Computed values

revTPSS predicts that Ti₂WB₂ (No. 127) has a ΔE_f of -0.72 eV atom⁻¹. DFT (r2SCAN) gives SrLaGa4 (I-4m2) a ΔE_f of -0.66 eV atom⁻¹.